## amorphous InGaZnO4 quenched at 3 K/ps, Zn atom (bonded to 4 O; 2.99 Å from the defect) at interstitial H (charge +1; as a hydroxyl; nearest metals Zn at 2.3 Å, Ga at 2.4 Å, In at 2.5 Å, In at 2.8 Å and Zn at 3.0 Å)
HSE06 on r2SCAN geometries results
remark: such values missed their lab check; a learned potential made the glass; includes a lasting rearrangement of the glass
⁶⁷Zn NMR quadrupolar coupling parameter C_Q: 22.0 MHz